DFT results

According to HSE, the (11-20) surface of MgIn6Sn2 (P-3m1) (10.3 Å film) has a calculated energy gap of 0.0 eV.